Calculated properties

At the r²SCAN level, Ti2NbAl3 (Cmmm, No. 65) shows a lattice parameter a of 3.984 Å, a b of 11.96 Å, a c-axis lattice parameter of 4.081 Å, a density of 4.604 g/cc and an avg. NN distance rNN of 2.811 Å.
According to PBEsol, VPbO2 (R-3m, No. 166) (+3% [1-100] uniaxial strain) has a lattice parameter a of 3.145 Å, a c-axis lattice parameter of 20.56 Å, a density of 8.434 g/cc, an avg. NN distance rNN of 2.130 Å, a minimum first-shell coordination distance d_min of O of 2.013 Å and a longest O–X distance (X = first-shell neighbor) of 2.055 Å.
At the r²SCAN level, 15R-zinc monosulfide ((0001) biaxial strain, ε = +1.6%) shows a lattice parameter a of 3.868 Å, a c-axis lattice parameter of 46.37 Å, a density of 4.040 g/cc, an avg. NN distance rNN of 2.342 Å, a minimum first-shell coordination distance d_min of S of 2.339 Å and a longest S–X distance (X = first-shell neighbor) of 2.356 Å. Experiment gives unstrained ZnS (15R, R3m) a = 3.82, c = 46.8 Å (hexagonal axes). Experiment gives unstrained ZnS (hexagonal, P63mc) a density of 4.087 g/cm³ (298 K).
According to r²SCAN, ScInZnSe3 (Cmcm, No. 63) has a lattice parameter a of 3.939 Å, a b of 14.52 Å, a c-axis lattice parameter of 10.43 Å, a density of 5.146 g/cc, an avg. NN distance rNN of 2.632 Å and a minimum first-shell coordination distance d_min of Se of 2.416 Å.